Simulation summary

Sb5Se5S2 (C2/m, No. 12)
functional: r2SCAN+rVV10, with independent particles
film's extinction coefficient k at 248 nm: 2.40
film's refractive index n at 248 nm: 1.43

Ca2LaCu6 (Imma, No. 74)
functional: r2SCAN
density: 5.89 g/cm³
energy above competing phases: 28 meV/atom
cohesive energy: 3.61 eV/atom
states at Fermi level: 0.50 per eV per atom